Simulation summary

La₂YMnO₆ (P2₁/c, no. 14) by r2SCAN+rVV10 (remark: the magnetic order is undecided) → total magnetic moment per atom 0.40 μB/atom
TbMg₂Ru (P4mm, no. 99) by DFT (r2SCAN) (remark: 4f moments left out) → total magnetic moment per atom 0.00 μB/atom